Calculated properties

formula & space group & functional & result \\
\hline
hexagonal Sc$_3$Zr$_3$MnTe$_2$ & P$\bar{6}$2m & DFT-r2SCAN & unscreened plasma energy of the conduction electrons 2.28 eV; unscreened plasma energy (minimum over polarisation directions) 1.60 eV; lowest-energy plasmon 16.40 eV; solar absorptance at zero transmittance 48 %; visible transmittance T$_{vis}$ at a film thickness of 10 nm 30 %; energy width ΔE of the hyperbolic window 0.00 eV \\
orthorhombic WNi$_2$ & Immm & DFT-r2SCAN & unscreened plasma energy of the conduction electrons 5.32 eV; unscreened plasma energy (minimum over polarisation directions) 3.68 eV; lowest-energy plasmon 17.18 eV; solar absorptance at zero transmittance 39 %; visible transmittance T$_{vis}$ at a film thickness of 10 nm 14 %; energy width ΔE of the hyperbolic window 0.05 eV \\
tetragonal MgTi$_2$Pt$_2$ & P4/mbm & DFT-r2SCAN & unscreened plasma energy of the conduction electrons 3.34 eV; unscreened plasma energy (minimum over polarisation directions) 2.29 eV; lowest-energy plasmon 12.57 eV; −ε$_1$/ε$_2$ at 633 nm 0.03; solar absorptance at zero transmittance 41 %; visible transmittance T$_{vis}$ at a film thickness of 10 nm 22 % \\
La2FeCuN & P4/mmm & DFT-r2SCAN & unscreened plasma energy of the conduction electrons 3.16 eV; lowest-energy plasmon 11.46 eV; solar absorptance at zero transmittance 47 %; visible transmittance T$_{vis}$ at a film thickness of 10 nm 31 %; energy width ΔE of the hyperbolic window 0.00 eV; interband ε$_2$ averaged over 800–2500 nm 30 \\
monoclinic Pt$_2$AuGe$_4$ & C2/m & DFT-r2SCAN & unscreened plasma energy of the conduction electrons 5.34 eV; unscreened plasma energy (minimum over polarisation directions) 3.81 eV; lowest-energy plasmon 16.84 eV; −ε$_1$/ε$_2$ at 633 nm 0.38; solar absorptance at zero transmittance 35 %; visible transmittance T$_{vis}$ at a film thickness of 10 nm 22 % \\
tetragonal YAgAu & P4/nmm & DFT-r2SCAN & unscreened plasma energy of the conduction electrons 4.33 eV; unscreened plasma energy (minimum over polarisation directions) 3.91 eV; lowest-energy plasmon 10.53 eV; solar absorptance at zero transmittance 48 %; visible transmittance T$_{vis}$ at a film thickness of 10 nm 26 %; energy width ΔE of the hyperbolic window 0.00 eV \\
orthorhombic Mg$_3$Cu$_4$P$_4$ & Immm & DFT-r2SCAN & unscreened plasma energy of the conduction electrons 2.81 eV; unscreened plasma energy (minimum over polarisation directions) 2.16 eV; lowest-energy plasmon 17.74 eV; solar absorptance at zero transmittance 60 %; visible transmittance T$_{vis}$ at a film thickness of 10 nm 30 %; energy width ΔE of the hyperbolic window 0.09 eV \\
AuInP2 & C2/m & DFT-r2SCAN & unscreened plasma energy of the conduction electrons 4.94 eV; unscreened plasma energy (minimum over polarisation directions) 4.39 eV; lowest-energy plasmon 14.70 eV; solar absorptance at zero transmittance 45 %; visible transmittance T$_{vis}$ at a film thickness of 10 nm 26 %; energy width ΔE of the hyperbolic window 0.00 eV \\
Ag5Au6Ge & Immm & DFT-r2SCAN & unscreened plasma energy of the conduction electrons 6.03 eV; unscreened plasma energy (minimum over polarisation directions) 5.81 eV; −ε$_1$/ε$_2$ at 633 nm 1.6; solar absorptance at zero transmittance 23 %; visible transmittance T$_{vis}$ at a film thickness of 10 nm 37 %; energy width ΔE of the hyperbolic window 0.00 eV \\
tetragonal Ta$_2$Ga$_5$ & P4/mbm & DFT-r2SCAN & unscreened plasma energy of the conduction electrons 3.45 eV; unscreened plasma energy (minimum over polarisation directions) 3.36 eV; lowest-energy plasmon 16.48 eV; solar absorptance at zero transmittance 43 %; visible transmittance T$_{vis}$ at a film thickness of 10 nm 21 %; energy width ΔE of the hyperbolic window 0.00 eV \\
orthorhombic Ta$_3$MnB$_7$ & Cmcm & DFT-r2SCAN & unscreened plasma energy of the conduction electrons 3.75 eV; unscreened plasma energy (minimum over polarisation directions) 3.51 eV; −ε$_1$/ε$_2$ at 633 nm 0.24; solar absorptance at zero transmittance 36 %; visible transmittance T$_{vis}$ at a film thickness of 10 nm 20 %; interband ε$_2$ averaged over 800–2500 nm 61 \\
tetragonal Sn$_4$SbAs$_5$ & I4/mmm & DFT-r2SCAN & unscreened plasma energy of the conduction electrons 8.34 eV; unscreened plasma energy (minimum over polarisation directions) 8.12 eV; lowest-energy plasmon 16.20 eV; −ε$_1$/ε$_2$ at 633 nm 0.67; solar absorptance at zero transmittance 22 %; visible transmittance T$_{vis}$ at a film thickness of 10 nm 10 % \\